DFT results

* tetragonal BaAl<sub>4</sub> (I4/mmm, no. 139), Ge incorporated on the Al sublattice (Ge<sub>Al</sub>) (5-fold site), +1.5% biaxial strain in the (001) plane, 1/20 doping: LDA lattice parameter a 4.544 angstrom, lattice constant c 10.98 angstrom, average distance from the impurity site to the 5 nearest atoms 2.650 angstrom, change in average atomic volume -0.883 %
* tetragonal scheelite BiVO<sub>4</sub>, Cl incorporated on the O sublattice (Cl<sub>O</sub>), Cl doping level: 3.12%: r2SCAN+rVV10 (remark: doubtful: differences from other cells or methods may come from unequal k-meshes, smearings or other settings) maximum site-projected spin moment 0.687 μB
* Ta2O5 (Pmmn): PBEsol calculated bandgap 2.3 eV; vs measured: Ta2O5 (phase not stated): band gap 4.0 eV (approximate)
* monoclinic SnGe<sub>2</sub>O<sub>6</sub> (C2, no. 5), neutral O-site vacancy (V<sub>O</sub>) (site 3 of 3), cell size N<sub>atoms</sub> = 36: HSE06@PBE calculated largest E<sub>g</sub> near the Fermi energy 4.006 eV, calculated HOMO-LUMO gap 4.006 eV